DFT results

compound & symmetry & case & theory & remark & result \\
\hline
HF-aided reaction of Si(NH$_{2}$)$_{2}$F-NHSiH$_{3}$ (SiN cluster model) with liquid water to break the Si-N bond & - & 3 further explicit waters, etchant at 1 mol/L, associative path & LC-ωPBE-D3(BJ)/SMD//B3LYP-D4 & this method missed its lab check & ΔG(isolated reactants → adduct IM6) at 25 °C -63.6 kJ/mol; Gibbs energy of the seventh transition state relative to the separated reactants (Si-N breaks, 25 °C) -42.9 kJ/mol; G(product complex) − G(separated reactants) at 25 °C -78.6 kJ/mol \\
gas-phase dissociation MoCpH2⁻ → MoH2⁻ + Cp & - & - & ωB97M-V//ωB97X-D3(BJ) & not checked against measurements & fragmentation energy at 0 K 3.59 eV \\
α-AlF$_{3}$(01-12) with one extra AlF$_{3}$ formula unit & - & added Al atom (originally bonded to 5 F) carrying 1 NH3, 1.92 nm² cell & r2SCAN+rVV10 & a state may be metastable & Bader atomic charge of Al 2.62 e; sum of the Bader charges of the ligands 0.05 e; outward shift of the Al atom 0.38 Å; shortest aluminum–surface bond length 1.80 Å; no. of Al-surface bonds left 3 \\
bare C54-TiSi2(001) versus amorphous HfO2 with 6.7 OH per nm² & - & initial uptake of tetrakis(dimethylamido)hafnium after the inhibitor pyridine (100 Pa; a layer with a one-molecule gap in each cell wherever it stays), precursor at 10 Pa & transition-state theory on r2SCAN+rVV10 (no better than guessing on published processes) & this method missed its lab check on sticking probabilities; first steps on ideal surfaces, not a film's selectivity; one patch of a glass that a learned potential made; the slab has a lower form; this approach missed its lab check on selectivity; uptake on TiSi2(001) is rough & base-10 logarithm of the TiSi$_{2}$(001)-to-HfO$_{2}$ uptake rate ratio at 150 °C -21.9; base-10 logarithm of the TiSi$_{2}$(001)-to-HfO$_{2}$ uptake rate ratio at 250 °C -19.8; base-10 logarithm of the TiSi$_{2}$(001)-to-HfO$_{2}$ uptake rate ratio at 350 °C -18.4 \\
rhombohedral YOF & - & titanium at the yttrium position, with the pure elements as reservoirs & DFT-HSE06 & a hybrid suits this metal reservoir poorly; not checked against measurements & formation energy (E$_{F}$ = E$_{g}$/2) 1.98 eV; energetically most favorable charge state, Fermi level halfway between VBM and CBM 1 e; E$_{f}$(q = +1, E$_{F}$ = E$_{VBM}$) -1.34 eV; E$_{f}$(q = 0, E$_{F}$ = E$_{VBM}$) 2.75 eV; E$_{f}$(q = -1, E$_{F}$ = E$_{VBM}$) 7.86 eV \\
orthorhombic Li$_{7}$Ge$_{2}$ & Cmmm & r2SCAN structure, axes c < a < b & DFT-PBEsol & - & Fermi velocity averaged over the Fermi surface 5.91 ×10⁵ m/s \\
fluorinated rutile SnO2(110), with 4.7 terminal F and 4.7 bridging F per nm², after adsorbing 6.2 HF per nm² & - & 1.29 nm² cell & RPBE//r2SCAN+rVV10 & a rebuilt layer, which a real surface needn't reach; sensitive to the slab's thickness & ΔV$_{vac}$ relative to the unmodified surface, referenced to the bulk-like potential in the slab interior -1.31 eV \\
bare Ir(111) & - & Pt atom (bonded to 6 C) of intact adsorbed Pt(MeCp)Me3, coverage 0.98 per nm² & RPBE ΔSCF on r2SCAN+rVV10 geometries & its lab check passed, but had no case like this; its calibration, in a metal, may not carry over; a charge-transfer final state, so the main line may lie higher; less sure for a transition metal in a compound & Pt 4f7/2 core-level binding energy (CLBE, Fermi-level reference, aligned to one measured peak) 73.06 eV \\